{"formula": "Sc2S3", "sg": "R-3", "case": "neutral Sc vacancy (site 3 of 3), 30-atom cell, S-rich", "xc": "DFT (PBEsol)", "remark": "doubtful", "defect formation energy [eV]": 3.74}
{"formula": "Pt₃RuCa₂Si₄", "sg": "P4̄m2", "case": "point defect Ru(Pt)× (5-fold site), 30-atom cell, from the pure elements", "xc": "optB88-vdW", "defect formation energy [eV]": 1.20}
{"formula": "Ti₃ZrN", "sg": "Pm3̄m", "case": "point defect V(Zr)×, 35-atom cell, from the pure elements", "xc": "DFT (PBEsol)", "defect formation energy [eV]": 2.46}
{"formula": "ZnCo₄Sc", "sg": "F4̄3m", "case": "point defect Co(Zn)×, 24-atom cell, from the pure elements", "xc": "DFT (PBEsol)", "defect formation energy [eV]": 0.69}
{"formula": "RhIrTa", "sg": "P6₃/mmc", "case": "point defect V(Rh)×, 36-atom cell, from the pure elements", "xc": "DFT (r2SCAN)", "defect formation energy [eV]": 0.89}
{"formula": "Mg2AuIn", "sg": "P4/mmm", "case": "neutral Au vacancy, 32-atom cell, from the pure elements", "xc": "PET-OMat-S (machine-learned potential)", "defect formation energy [eV]": 1.17}
{"formula": "Ga₂Au₂Ba", "sg": "I4/mmm", "case": "point defect V(Ga)×, 25-atom cell, from the pure elements", "xc": "DFT (PBEsol)", "defect formation energy [eV]": 1.07}
{"formula": "In6AlP5Sb2", "sg": "R3m", "case": "neutral P vacancy (site 5 of 5), 42-atom cell, from the pure elements", "xc": "DFT (r2SCAN)", "remark": "doubtful", "defect formation energy [eV]": 2.77}